Simulation summary

K2MgZnF6 (space group Fm-3m) by M08-HX → calculated energy gap 12.1 eV
ordered Ga0.25Al0.75As0.25Sb0.75 (space group Amm2), 4 GPa by DFT (PBEsol) → V/N 26 Å3/atom
As2CuIn3Se2 (space group P-4m2) by DFT (r2SCAN) → C44 33.96 GPa, VRH Poisson's ratio 0.309, longitudinal sound speed in the polycrystalline material 4.037 km s⁻¹, transverse acoustic velocity vT in polycrystalline form 2.123 km s⁻¹, Debye temperature (elastic) 236.9 K
ordered AgInSe0.5S1.5 (space group C2) by evGW0@r2SCAN → calculated Eg (direct) 1.182 eV
ordered SnPbS1.5Se0.5 (space group Cm) by SevenNet-l3i5 (machine-learned potential) → formation energy from the elements -0.5 eV per atom
gallium carbide (Ga4C3) (space group R-3m), +1.6% biaxial strain parallel to (0001), zero out-of-plane strain by DFT (PBEsol) → lowest zone-centre optic mode frequency (negative when imaginary) 91.91 cm-1
CrCo2 intermetallic (space group P6_3/mmc) by SevenNet-l3i5 (machine-learned potential) → formation energy from the elements 0.1 eV per atom
Ta3Ru (space group Fm-3m) by vdW-DF-cx → electronic DOS in a window of about ±0.2 eV centered on the Fermi energy 0.591 states/eV per atom, mean Fermi velocity ⟨vF⟩ 5.190 10⁵ m/s, ΔE relative to P4/mmm 54.03 meV atom⁻¹